Computed values

r2SCAN predicts that the (112) face of MnCo₂Ga₄ [#123] (remark: on (112), next to Co) has a r2SCAN activation energy for dissociation of adsorbed H₂ of 0.03 eV and an ETS(H₂ dissociation, r²SCAN) of -0.67 eV.

r2SCAN predicts that the (101) surface of Zn2GeS4 [I-42m] (remark: on (101), next to S and Zn) has a r2SCAN activation energy for dissociation of adsorbed H₂ of 0.75 eV, a dissociative adsorption barrier of gas-phase H₂ (r2SCAN) of 0.653 eV, an adsorption energy ΔE_ads of H₂ dissociated into neighboring fragments, calculated with r2SCAN of 0.49 eV and an ETS(H₂ dissociation, r²SCAN) of 0.65 eV.

r2SCAN predicts that the (100) face of SrAg₈Al₄ [#139] (remark: on the SrAg4 side of (100), next to Ag) has a r2SCAN activation energy for dissociation of adsorbed H₂ of 0.34 eV, a dissociative adsorption barrier of gas-phase H₂ (r2SCAN) of 0.268 eV and an ETS(H₂ dissociation, r²SCAN) of 0.27 eV.

r2SCAN predicts that the (10-10) face of Ti₄SiN₃ [#194] (remark: on (10−10), next to Ti) has a r2SCAN activation energy for dissociation of adsorbed H₂ of 0.60 eV, a dissociative adsorption barrier of gas-phase H₂ (r2SCAN) of 0.27 eV and an ETS(H₂ dissociation, r²SCAN) of 0.27 eV.

r2SCAN predicts that the (111) surface of TaFe2B2 [P4/mbm] (remark: on (111), next to Fe and Ta) has a r2SCAN activation energy for dissociation of adsorbed H₂ of 0.06 eV, an ETS(H₂ dissociation, r²SCAN) of -0.56 eV and an adsorption energy ΔE_ads of H₂ dissociated into neighboring fragments, calculated with r2SCAN of -1.28 eV.

r2SCAN gives the (11-26) face of Mn₃CrS₆ [#148] (remark: on (11−26), next to Cr and S) a r2SCAN activation energy for dissociation of adsorbed H₂ of 0.88 eV, a dissociative adsorption barrier of gas-phase H₂ (r2SCAN) of 0.738 eV, an adsorption energy ΔE_ads of H₂ dissociated into neighboring fragments, calculated with r2SCAN of 0.39 eV and an ETS(H₂ dissociation, r²SCAN) of 0.74 eV.

r2SCAN predicts that the (11-20) face of TiVO₃ [#161] (remark: on (11−20), next to O and Ti) has a r2SCAN activation energy for dissociation of adsorbed H₂ of 0.70 eV, a dissociative adsorption barrier of gas-phase H₂ (r2SCAN) of 0.306 eV and an ETS(H₂ dissociation, r²SCAN) of 0.31 eV.

r2SCAN gives the (101) face of YRhGe [#62] (remark: on (101), nearest to Y) a r2SCAN activation energy for dissociation of adsorbed H₂ of 0.09 eV and an ETS(H₂ dissociation, r²SCAN) of -0.09 eV.

r2SCAN predicts that the (131) face of LaGaBiSb [#20] (remark: on the La side of (131), next to Ga, La and Sb) has a r2SCAN activation energy for dissociation of adsorbed H₂ of 0.46 eV, a dissociative adsorption barrier of gas-phase H₂ (r2SCAN) of 0.297 eV, an adsorption energy ΔE_ads of H₂ dissociated into neighboring fragments, calculated with r2SCAN of -0.07 eV and an ETS(H₂ dissociation, r²SCAN) of 0.30 eV.

r2SCAN gives the (11-20) surface of YAgS2 [R3m] (remark: on (11−20), next to S and Y) a r2SCAN activation energy for dissociation of adsorbed H₂ of 1.23 eV, a dissociative adsorption barrier of gas-phase H₂ (r2SCAN) of 1.045 eV, an adsorption energy ΔE_ads of H₂ dissociated into neighboring fragments, calculated with r2SCAN of 1.02 eV and an ETS(H₂ dissociation, r²SCAN) of 1.05 eV.

r2SCAN predicts that the (010) surface of Cu2MgSiTe3S [Cm] (remark: on (010), next to Cu) has a r2SCAN activation energy for dissociation of adsorbed H₂ of 0.72 eV, a dissociative adsorption barrier of gas-phase H₂ (r2SCAN) of 0.589 eV and an ETS(H₂ dissociation, r²SCAN) of 0.59 eV.

r2SCAN predicts that the (0001) face of Y₉In₃N₂ [#164] (remark: on (0001), next to Y) has a r2SCAN activation energy for dissociation of adsorbed H₂ of 0.10 eV, an adsorption energy ΔE_ads of H₂ dissociated into neighboring fragments, calculated with r2SCAN of -1.53 eV and an ETS(H₂ dissociation, r²SCAN) of -0.08 eV.

r2SCAN predicts that the (100) surface of ZrRu3C [Pm-3m] (remark: on the Ru2C side of (100), next to Ru) has a r2SCAN activation energy for dissociation of adsorbed H₂ of 0.15 eV and an ETS(H₂ dissociation, r²SCAN) of -0.08 eV.

r2SCAN predicts that the (010) face of Y₂CoSn₆ [#65] (remark: on the Y side of (010), next to Y) has a r2SCAN activation energy for dissociation of adsorbed H₂ of 0.73 eV, a dissociative adsorption barrier of gas-phase H₂ (r2SCAN) of 0.539 eV, an adsorption energy ΔE_ads of H₂ dissociated into neighboring fragments, calculated with r2SCAN of -0.51 eV and an ETS(H₂ dissociation, r²SCAN) of 0.54 eV.